Simulation summary

Compound	Space group	Case	Functional	Remark	Result	experimental value
Ca2AuGa	P4/mmm, tetragonal	(110) facet, slab thickness = 5.0 Å	PET-OMat-S (machine-learned potential)	-	E_surf 0.5 J m-2	-
Al2W5	R-3m, rhombohedral	-	HSE	-	calculated VBM–CBM gap 0.0 eV	-
YZr2Zn	P4mm, tetragonal	point defect Vac_Zr[0] (next to 1 Y, 4 Zn and 8 Zr), 32-atom cell, chemical potentials of the pure elements	SevenNet-l3i5 (machine-learned potential)	-	defect formation energy 1.7 eV	-
AlIn3Se10	P1, triclinic	-	rev-vdW-DF2	-	E_f -0.4 eV per atom	-
Sn2Te5	C2/m, monoclinic	(010) facet, slab thickness = 8.6 Å	HSE	-	conduction band minimum below the vacuum level 3.9 eV	-
NiAs-type SnCu	P63/mmc	-	r²SCAN	-	unit-cell parameter a 4.141 angstrom; c 5.020 angstrom	a = 4.198, c = 5.096 Å (NiAs type)
Ta2Te3	-	point defect Vac_Ta[0] (11-fold site) in a sheet, 30-site supercell	r²SCAN	-	density of states within about 0.4 eV of the Fermi energy 0.377 states/eV per atom	-
YNi4Ga2Al	R-3m	(10-10) surface, 4.6 Å film	HSE	-	density of states within about 0.2 eV of the Fermi energy 0.489 states/eV per atom	-
InGa2TeSe2	Cm	sheet, 2 layers	PBEsol+D3(BJ)	doubtful	ionisation energy 5.1 eV	-
InGaPSb	Cm	-	r²SCAN	-	unit-cell parameter a 14.11 angstrom; cell length b 4.248 angstrom; c 7.361 angstrom; ρ_calc 5.157 g/cm3; average nearest-neighbor distance 2.494 angstrom; β (conventional cell) 100.1 degrees	-
TaV3O10	P-4m2, tetragonal	point defect N_O (next to 1 V), dopant: N, 10%	rVV10	-	net spin magnetic moment per cell 1 Bohr magnetons; maximum local spin moment 0.462 Bohr magnetons	-
Pd2Sn	Pnma	(010) surface, 4.3 Å film	r²SCAN	-	average nearest-neighbor distance 2.719 angstrom; extent of the slab's atomic coordinates along the surface normal 2.575 angstrom; minimum distance between any two atoms 2.677 angstrom	-
MnTi3C2As2	P3m1, trigonal	point defect As_i[0], 32-site supercell	PBEsol+DMFT	-	largest lasting magnetic moment of any d shell in the paramagnetic regime 1.681 Bohr magnetons; maximum short-time (τ = 0) d-shell moment 2.454 Bohr magnetons	-
AgIn2AsSe2	I-4m2, tetragonal	(100) facet, slab thickness = 4.3 Å	HISS+SOC	-	conduction band minimum below the vacuum level 4.0 eV	-
TaW3Mo2N6	Cm	neutral Ta-on-W antisite (site 3 of 3), 36-atom cell	HSE12s	-	density of states within about 0.4 eV of the Fermi energy 0.394 states/eV per atom	-
Ba2Sr2Zn	I4/mmm, tetragonal	(110) facet, slab thickness = 8.7 Å	HSE	-	vacuum work function 2.5 eV	-
MnFe2Al	Fm-3m, cubic	point defect Au_Al, substituted fraction x = 1/8	PBEsol+DMFT	not the ground state	largest lasting magnetic moment of any d shell in the paramagnetic regime 2.962 Bohr magnetons; maximum short-time (τ = 0) d-shell moment 3.271 Bohr magnetons	-
Ge11Si5	Cm	Sb substituting for Ge (site 8 of 11), 1 in 33	r²SCAN	-	unit-cell parameter a 6.873 angstrom; cell length b 3.980 angstrom; c 25.93 angstrom; avg. dopant–NN distance (4 neighbors) 2.602 angstrom; relative change in mean atomic volume 1.111 %	-
Si4Se3S	P1, triclinic	-	r2SCAN+rVV10	-	E_f -0.4 eV per atom	-
IrCu2Al3	P4/mmm	neutral Al-on-Cu antisite, 24-atom cell, from the pure elements	r²SCAN	-	defect formation energy 1.2 eV	-
Ga5Al3Se4S4	P3m1, trigonal	point defect Vac_S[0] (site 2 of 4), 48-atom cell, chemical potentials of the pure elements	MACE-MPA-0+D3(BJ) (machine-learned potential)	-	defect formation energy 3.0 eV	-
NbVMo6	Amm2	Zr substituting for Nb, 1 in 4	r2SCAN+SOC	-	density of states within about 0.4 eV of the Fermi energy 0.518 states/eV per atom	-
C15 NbCr2	Fd-3m	Fe substituting for Cr, 1 in 16	HSE	-	substitution energy 0.6 eV	-
HfZrTiPd2Ni2As4	Pm, monoclinic	point defect Vac_Hf[0], 44-site supercell	HSE	-	calculated HOMO-LUMO gap 0.000 eV	-
NbGaF6	P312, trigonal	point defect Vac_F[0], 24-site supercell	GGA-PBEsol	doubtful: differences from other cells or methods may come from unequal k-meshes, smearings or other settings	maximum local spin moment 0.486 Bohr magnetons	-
Ti6RhCu	Fmmm, orthorhombic	point defect Ni_Cu, substituted fraction x = 1/4	MACE-MPA-0 (machine-learned potential)	-	substitution energy -0.6 eV	-
La4IrRh3Au2	Cm, monoclinic	-	r2SCAN-L	-	density of states within about 0.4 eV of the Fermi energy 0.637 states/eV per atom; ΔE_mix vs. Cmmm La2Rh2Au and Cmmm La2Ir2Au -0.915 meV per atom	-
KTl2Br3	Immm, orthorhombic	-	DFT-LDA	-	calculated lowest direct band-gap energy E_dir 2.714 eV	-
VNbCSn	P-6m2	(11-20) surface, 4.7 Å film	HSE	-	calculated VBM–CBM gap 0.0 eV	-
Zn2HfO4	Imma, orthorhombic	point defect Vac_Hf[0], 28-site supercell	r²SCAN	-	mean outward NN displacement Δr around the defect 0.184 angstrom; maximum host-atom displacement 0.235 angstrom	-
ilmenite-type lithium niobate	-	point defect Hg_Li, substituted fraction x = 1/8	DSH	-	calculated widest DOS gap near the Fermi level EF 4.263 eV; calculated HOMO-LUMO gap 1.544 eV; net spin magnetic moment per cell 1 Bohr magnetons; maximum local spin moment 0.409 Bohr magnetons	undoped LiNbO3 (phase not stated): band gap 4.19 eV (6 K, indirect, optical absorption)
CaZr4Zn5	P4/mmm, tetragonal	(101) facet, slab thickness = 13.2 Å	AM05	-	vacuum work function 3.0 eV	-